Calculated properties

| formula | case | method | remark | switching barrier [meV per formula unit] |
|---|---|---|---|---|
| wurtzite-structure AlN with 16.7% of its cation sites occupied by B | (0001) thin film, +1% epitaxial strain, one Al40B8N48 SQS supercell, lowest unconstrained path found for ferroelectric switching of 48 f.u. | HSE06 on r2SCAN+rVV10 geometries | not checked against measurements | 73.9 |